First-principles data

At the harmonic transition-state theory on r2SCAN+rVV10//rev-vdW-DF2 level, the elementary step HCOOH* → COOH* + H* on Rh(111) precovered with 1.3 cyclopentadienyl groups per nm² (surface cell area 1.57 nm²) (remark: the same calculation in rev-vdW-DF2 missed its lab check on clean surfaces' barriers; the slab's lower magnetic state isn't used) shows a log10 of the forward rate constant in s⁻¹ (200 °C) of 10.3, a log10 of the forward rate constant in s⁻¹ (300 °C) of 10.7, a log10 of the forward rate constant in s⁻¹ (400 °C) of 11.0 and a log10 of the backward rate constant in s⁻¹ (300 °C, per site at unit coverages) of 2.9.

According to harmonic transition-state theory on rev-vdW-DF2, the dissociation of adsorbed HI into adsorbed H and I on Ru(0001) with 2.0 preadsorbed CH2CHCHCH2 per nm² (surface cell area 1.02 nm²) (remark: this method missed its lab check on clean surfaces' barriers) has a log10 of the forward rate constant in s⁻¹ (200 °C) of 11.6, a log10 of the forward rate constant in s⁻¹ (300 °C) of 11.9, a log10 of the forward rate constant in s⁻¹ (400 °C) of 12.0 and a log10 of the backward rate constant in s⁻¹ (300 °C, per site at unit coverages) of -8.4.